DFT results

* monoclinic HfO2(-111) hydroxylated to 2.3 bridged and 2.3 terminal OH groups/nm², surface Hf atom (bonded to 6 O, and to F of the adsorbate; 1.6 Å below the adsorbate-free surface's top heavy atom; one of 2 alike) beside intact adsorbed MoF6, coverage 0.76 per nm²: HSE06 ΔSCF on r2SCAN+rVV10 geometries (remark: its lab check passed, but had no case like this; partly dissociated, with a bond stretched by over 18%; less sure for a transition metal in a compound) Hf 4f7/2 chemical shift referenced to the substrate's own Hf 4f7/2 line 0.30 eV
* OH-terminated α-quartz SiO2(0001) with 9.7 OH nm⁻² as geminal silanols, Hf atom (in Cl3Hf; bonded to 3 Cl, and to 2 O of the surface) of the adsorbed product of the step O-H* + HfCl4 → O-HfCl3* + HCl, coverage 0.70 per nm²: r2SCAN ΔSCF on r2SCAN+rVV10 geometries (remark: not checked against measurements; the product may have lower forms; less sure for a transition metal in a compound) E_B(Hf 4f7/2) − E_B(Hf 4f7/2 of Hf bonded to 4 Cl in gas-phase HfCl4) -1.14 eV, initial-state component of the Hf 4f7/2 binding energy shift with respect to Hf coordinated by 4 Cl atoms in gaseous HfCl4 -0.49 eV, core-hole screening part of the Hf 4f7/2 CLS relative to Hf coordinated to 4 Cl in an isolated HfCl4 molecule -0.65 eV